Computed values

thermal ALD of Mo on Mo(110) using MoOCl3 and Zn(C2H5)2, doses: 10 Pa for 2 s then 100 Pa for 10 s, with 5 s purges by a mean-field microkinetic model on optB88-vdW//rev-vdW-DF2 (worse than guessing on published processes) (remark: this model missed its lab check; no growth of Mo, with solid C favoured; that may be false, as this functional puts deposition too far uphill) -> net growth per cycle (GPC) of Mo at 200 °C 0.00 atoms/nm², net growth per cycle (GPC) of Mo at 300 °C 0.00 atoms/nm², net growth per cycle (GPC) of Mo at 400 °C 0.00 atoms/nm²